Computed values

* tetragonal InAs (P42/mnm, No. 136), point defect H_i^0, supercell size: 32 atoms, chemical potential limit: In-rich: r2SCAN+D3(BJ) (remark: doubtful) defect formation enthalpy ΔHf 1.19 eV
* monoclinic Al5Ag3 (P2/m, No. 10), point defect Ag_Al^0 (next to 3 Ag and 9 Al), supercell size: 32 atoms, chemical potential limit: Ag-rich: DFT-LDA (remark: doubtful: it includes the strain energy of another functional's geometry) defect formation enthalpy ΔHf -0.09 eV